First-principles data

When the reaction B-N + H2O → B-OH + H-N of one molecule with one B-N bond in non-crystalline SiBCN with 8 atom % H (represented by Si<sub>28</sub>B<sub>24</sub>N<sub>54</sub>C<sub>8</sub>H<sub>10</sub>) (attack on B bonded to 2 N and 1 C at one representative 1.49 Å bond, displacing N bonded to 1 B and 2 Si at 104° and 129° to the breaking bond) is calculated with PBE0-D3(BJ) on r2SCAN+rVV10 geometries (remark: the same calculation in r2SCAN+rVV10 missed its lab check on reaction energies; the glass is a bond-switching model; this glass's gap and easiest reactions may be those of defects), the reaction energy (from the free gas and the empty glass, negative if favourable) is -0.70 eV.